| crystal | symmetry | case | measured | functional | remark | result |
|---|---|---|---|---|---|---|
| YSi2 (yttrium disilicide) | P6/mmm | uniaxial [0001] strain of +2% | - | DFT-r2SCAN | - | DOS within ~0.2 eV of EF 0.550 states/eV per atom; ⟨vF⟩ 7.348 10⁵ m/s; axial stress under uniaxial loading (tensile positive) 2.365 GPa |
| SmNiSi | I41md | - | - | SevenNet-0 (machine-learned potential) | - | volume per atom 18.9 Å3/atom |
| KTlBr2 | R-3m | - | - | DFT-PBEsol | - | harmonic mean of the directional hole effective masses 1.023 m_0; Hill shear modulus 7.66 GPa; VRH Young's modulus 20.12 GPa; C11 27.52 GPa; C12 10.47 GPa |
| CdPb4S5 | I4/mmm | uniaxial [100] strain of +2% | - | GW (G0W0@HSE06) | - | computed lowest direct bandgap 1.401 eV |
| WMoS3Se | - | nanosheet, -2% in-plane uniaxial strain perpendicular to the shortest lattice vector | - | HISS | - | computed Eg 2.33 eV |
| La2S2HF | P-6m2 | cell parameters taken from La2Se2HF | - | DFT-HSE06 | - | computed Eg 3.07 eV |
| YCuS2 | P3m1 | - | - | optB86b-vdW | - | harmonic mean of the directional hole effective masses 0.556 m_0 |
| cubic cobalt(II) oxide | Fm-3m | +0.8% equibiaxial strain in (110) | unstrained CoO (NaCl type, Fm-3m): ordered moment 3.8 μB (for Co, extrapolated to 0 K) | SOGGA | not the ground state | DOS within ~0.2 eV of EF 1.917 states/eV per atom; ⟨vF⟩ 1.412 10⁵ m/s; spin polarization around the Fermi energy -69.06 %; maximum site-projected spin moment 2.371 Bohr magnetons; strain energy -0.774 meV atom⁻¹; mean in-plane stress (negative in compression) -1.301 GPa |
| NaPb2GaO4 | I-42m | - | - | DFT-HSE06 | - | computed Eg 1.67 eV |
| Zr4HfSiN2 | P-6m2 | +1.2% equibiaxial strain in (0001) | - | r2SCAN+SOC | - | volume per atom 16.9 Å3/atom |
| Hg5SnSTeSe4 | Cm | - | - | DFT-r2SCAN | doubtful: it includes the strain energy of another functional's geometry | E_f -0.16 eV per atom |
| Al7As3P4 | R3m | - | - | DFT-PBEsol | - | me* 0.32 m_0 |